crystal; space group; case; theory; remark; result
TiHf3CN3; P4mm; -1% isotropic strain within the (110) plane; DFT-r2SCAN; -; out-of-plane strain ε⊥ for the (110) orientation 0.431 %
B2 CoTi; Pm-3m; -; DFT-PBEsol; -; total magnetic moment per atom 0.37 Bohr magnetons per atom
orthorhombic magnesium silicon nitride; Pna21; -1% isotropic strain within the (010) plane; RPBE; -; electron effective mass m* 0.36 m₀
WNb2Hf3N6; Cmmm; -; revTPSS; -; N(E) within ~0.4 eV of EF 0.437 states/eV per atom
NbW; Pm-3m; in the unit cell of WMo; MACE-MPA-0 (machine-learned potential); without LO-TO splitting; highest Γ-point phonon frequency 252 cm^-1
Li2MnV3O8; R3m; -; DFT-PBE; doubtful: the gap is so narrow that the bands may be inverted; electron effective mass m* 1.74 m₀
MoWS2Te2; -; sheet, under an in-plane biaxial strain of +4.8%; HSE06@PBE; -; valence band maximum below the vacuum level 5.22 eV
KScHf2O6; Amm2; -; revTPSS; -; calculated min. direct gap 3.810 eV